Sr8GaV3O16 (space group C2/m) by r²SCAN+U -> density 5.30 g/cm³, energy above competing phases 15 meV/atom
Rb$_{4}$InHf$_{3}$SbO$_{12}$ (space group No. 156) by r²SCAN -> density 7.27 g/cm³, energy above competing phases 14 meV/atom
hexagonal Al₇Sc₂NaC₇ (space group P6̄m2) by r²SCAN -> density 3.12 g/cm³, energy above competing phases 39 meV/atom, cohesive energy 5.54 eV/atom
SrLaSc$_{3}$RuSn$_{2}$ (space group No. 123) by r²SCAN -> density 5.39 g/cm³, energy above competing phases 1 meV/atom, cohesive energy 4.56 eV/atom, states at Fermi level 0.21 per eV per atom
delafossite AgScO2 (space group R-3m) by r²SCAN -> density 5.57 g/cm³, energy above competing phases -32 meV/atom, cohesive energy 5.64 eV/atom
manganese(II) arsenate (Mn$_{3}$(AsO$_{4}$)$_{2}$) (space group No. 14) by r²SCAN+U -> density 4.28 g/cm³, energy above competing phases -17 meV/atom
Th$_{3}$Ta$_{2}$N$_{7}$ (space group No. 139) by r²SCAN -> density 11.46 g/cm³, energy above competing phases 106 meV/atom, cohesive energy 7.22 eV/atom, states at Fermi level 0.23 per eV per atom
Rb$_{5}$Ag$_{42}$ (space group No. 65) by r²SCAN+rVV10 -> density 7.06 g/cm³, energy above competing phases 35 meV/atom, cohesive energy 2.89 eV/atom, states at Fermi level 0.30 per eV per atom
Hf$_{4}$Cu$_{3}$Bi (space group No. 139) by r²SCAN -> density 11.60 g/cm³, energy above competing phases 48 meV/atom, cohesive energy 5.09 eV/atom, states at Fermi level 0.49 per eV per atom
MnRu$_{2}$Ga$_{3}$ (space group No. 129) by r²SCAN -> density 9.44 g/cm³, energy above competing phases 53 meV/atom, cohesive energy 4.39 eV/atom, states at Fermi level 0.28 per eV per atom
KAgMgSiO$_{4}$ (space group No. 7) by r²SCAN -> density 3.91 g/cm³, energy above competing phases 57 meV/atom, cohesive energy 4.96 eV/atom
gallium(III) chloride (GaCl$_{3}$) (space group No. 12) by optB86b-vdW -> density 2.54 g/cm³, energy above competing phases 8 meV/atom [observed: GaCl3 (triclinic, P-1): density = 2.47 g/cm³]
bixbyite In2O3 (space group Ia-3) by r²SCAN+rVV10 -> density 7.10 g/cm³, energy above competing phases -530 meV/atom, cohesive energy 4.68 eV/atom [observed: density = 7.18 g/cm³ (cubic, 298 K), cohesive energy = 4.4626 eV per atom (cubic, 0 K)]
tantalum hemicarbide (Ta$_{2}$C) (space group No. 186) by GGA-PBEsol -> density 15.17 g/cm³, energy above competing phases 38 meV/atom, states at Fermi level 0.30 per eV per atom [observed: Ta2C (hexagonal): density = 15.1 g/cm³ (298 K)]
CuTi$_{5}$Te$_{10}$ (space group No. 8) by r²SCAN -> density 5.98 g/cm³, cohesive energy 3.87 eV/atom, states at Fermi level 0.467 per eV per atom
Mg14W14N28H (space group P-6) by r²SCAN -> density 10.05 g/cm³, cohesive energy 5.77 eV/atom, states at Fermi level 0.112 per eV per atom
Ba2YInO5 (space group Ima2) by r²SCAN -> density 5.74 g/cm³, energy above competing phases 9 meV/atom, cohesive energy 5.62 eV/atom
cesium nitrate (CsNO$_{3}$) (space group No. 144) by r²SCAN+rVV10 -> density 3.85 g/cm³, energy above competing phases -153 meV/atom, cohesive energy 3.96 eV/atom [observed: density = 3.68 g/cm³ (hexagonal)]
Ta$_{8}$Ni$_{33}$Te$_{8}$ (space group No. 99) by r²SCAN -> density 10.17 g/cm³, energy above competing phases 4 meV/atom, cohesive energy 5.09 eV/atom, states at Fermi level 0.44 per eV per atom
Pb$_{2}$HfO$_{4}$ (space group No. 166) by r²SCAN+U -> density 9.24 g/cm³, energy above competing phases 155 meV/atom
Ta$_{3}$VP$_{4}$ (space group No. 194) by r²SCAN -> density 9.62 g/cm³, energy above competing phases 13 meV/atom, cohesive energy 6.25 eV/atom, states at Fermi level 0.14 per eV per atom
KHf8C2N8 (space group P2/m), no spin by r²SCAN -> density 9.96 g/cm³, cohesive energy 7.15 eV/atom, states at Fermi level 0.116 per eV per atom
ordered Hf$_{0.5}$Zr$_{0.5}$O$_{2}$ (space group No. 7) by r²SCAN -> density 8.20 g/cm³, energy above competing phases 19 meV/atom, cohesive energy 7.66 eV/atom
ZrTiMoO7 (space group P21/c) by r²SCAN+rVV10 -> density 4.83 g/cm³, energy above competing phases 61 meV/atom, cohesive energy 6.62 eV/atom
Zr$_{12}$Si$_{8}$SeS$_{3}$ (space group No. 25) by r²SCAN -> density 5.76 g/cm³, energy above competing phases 42 meV/atom, cohesive energy 6.08 eV/atom, states at Fermi level 0.36 per eV per atom
SbB$_{4}$As$_{3}$O$_{16}$ (space group No. 81) by r²SCAN -> density 3.78 g/cm³, energy above competing phases 49 meV/atom
W$_{3}$Rh$_{2}$SiC (space group No. 227) by r²SCAN -> density 14.43 g/cm³, energy above competing phases 164 meV/atom, cohesive energy 6.94 eV/atom, states at Fermi level 0.76 per eV per atom
CsTa2Se4 (space group Pmmn) by r²SCAN -> density 6.92 g/cm³, energy above competing phases -6 meV/atom, cohesive energy 4.96 eV/atom, states at Fermi level 0.38 per eV per atom
RbNaNi2Rh2AlSi3 (space group Pmm2) by r²SCAN+rVV10 -> density 4.95 g/cm³, cohesive energy 4.59 eV/atom, states at Fermi level 0.556 per eV per atom
Ge$_{8}$AsTe (space group No. 36) by r²SCAN+D4 -> density 5.18 g/cm³, energy above competing phases 21 meV/atom
Y4Te4S (space group I4/m) by r²SCAN -> density 5.50 g/cm³, cohesive energy 4.93 eV/atom, states at Fermi level 0.515 per eV per atom
calcium acetylide-II (space group No. 15) by r²SCAN -> density 2.21 g/cm³, energy above competing phases 90 meV/atom, cohesive energy 5.91 eV/atom [observed: density = 2.17 g/cm³ (II, X-ray density)]